Calculated properties

## beta-silicon nitride (P6₃/m), Si-C pair (Si(N)–C(N)), charge +1, spin 1/2, on the N site with 3 Si at a mean 1.73 Å and the N site with 3 Si at a mean 1.73 Å, about C1 symmetry, nucleus: N with 3 Si at 1.69 to 1.75 Å, 3.04 Å from the atom with the most spin
DD-PBE0 on HSE06 geometries results
remark: this charge is never the stable one
isotropic ¹⁴N hfcc: 19.0 MHz
nitrogen-14 anisotropic hyperfine parameter (A∥ − a)/2: 4.99 MHz
¹⁴N nuclear quadrupole coupling constant: -1.76 MHz
net spin within the atom's Voronoi cell: 0.091 electrons

## amorphous gallium zinc oxide with an atomic Ga:Zn ratio of 5:1, Zn atom (bonded to 4 O and 1 H; to 5 O without the defect; 2.23 Å from the defect) at interstitial H (charge -1; as H on metal; nearest metals Ga at 1.6 Å, Zn at 2.2 Å, Zn at 2.8 Å, Ga at 2.9 Å and Ga at 3.0 Å)
DFT (r2SCAN) results
remark: such values missed their lab check; a learned potential made the glass; usually not the lowest form at this charge
nuclear quadrupole coupling constant C_Q of ⁶⁷Zn: -26.9 MHz
quadrupolar asymmetry parameter η_Q: 0.29

## amorphous gallium zinc oxide with an atomic Ga:Zn ratio of 2:1, Zn atom (bonded to 4 O; 3.39 Å from the defect) at an O vacancy holding one H (charge +1; as H on metal; the missing O was bonded to 2 Ga and 1 Zn; nearest metals Ga at 1.6 Å, Zn at 1.9 Å, Ga at 2.1 Å, Zn at 3.4 Å and Zn at 3.7 Å)
LAK on r2SCAN geometries results
remark: such values missed their lab check; a learned potential made the glass
nuclear quadrupole coupling constant C_Q of ⁶⁷Zn: 39.2 MHz

## gas-phase protolysis Pt(MeCp)(CH3)3 + (CH3)3CNH2 → Pt((CH3)3CNH)(MeCp)(CH3)2 + CH4
ωB97M-V//ωB97X-D3(BJ) results
Eckart tunnelling factor κ at 100 °C for the highest TS: 6.4
Eckart tunnelling factor κ at 200 °C for the highest TS: 2.7
Eckart tunnelling factor κ at 300 °C for the highest TS: 1.9
Eckart tunnelling factor κ at 400 °C for the highest TS: 1.6